DFT results

Task: estimate the rev-vdW-DF2 result for N<sub>2</sub> on the (100) surface of iridium (remark: this method missed its lab check).
Answer: E<sub>ads</sub> (negative if bound) -0.70 eV and ΔE<sub>form</sub> (ref. NH<sub>3</sub>(g) and H<sub>2</sub>(g)) 0.99 eV

Q: What does optB88-vdW//rev-vdW-DF2 give for adsorbed Ru(CH<sub>2</sub>CHCHCH<sub>2</sub>)(CO)<sub>3</sub> on Ru(0001) with preadsorbed NH at 7.5 per nm² (lateral cell area: 1.59 nm²) (remark: the same calculation in rev-vdW-DF2 missed its lab check on clean surfaces; a ligand is bound by another atom than usual; the layer has a lower arrangement that the search missed)?
A: The E<sub>ads</sub> (negative if bound) is -2.68 eV.